TaMoO$_{4}$ in P2$_{1}$/c, No. 14
functional: MACE-MPA-0 (machine-learned potential)
lowest optical phonon at the zone centre (negative if imaginary): -53.51 cm⁻¹

YAlO$_{3}$ (yttrium orthoaluminate) in R-3c, No. 167, ε$_{biax}$ = -0.5% in the (0001) plane
functional: DFT-r2SCAN
theoretical band gap: 5.77 eV

ordered Mg$_{0.5}$Cd$_{0.5}$S$_{0.5}$Se$_{0.5}$ in Pmm2, No. 25, +1% [010] uniaxial strain
functional: HSE06@PBE
theoretical smallest direct gap: 2.542 eV

quartz-type germania
functional: PBE0@PBE
theoretical smallest direct gap: 5.911 eV
measured: band gap 6.6 eV (hexagonal, quartz type)

Lu$_{4}$Bi$_{3}$P in Pm-3m, No. 221
functional: DFT-PBEsol
lowest optical phonon at the zone centre (negative if imaginary): 20.17 cm⁻¹

IrAl3 in P-6m2
functional: LAK
density of states within about 0.2 eV of the Fermi level: 0.364 states/eV per atom

CdSiMoO$_{6}$ in P312, No. 149
functional: BLYP
lowest optical phonon at the zone centre (negative if imaginary): -49.84 cm⁻¹

ordered In$_{0.5}$Ga$_{0.5}$N in P4/mmm, No. 123
functional: DFT-PBE
elastic constant C44: 135.3 GPa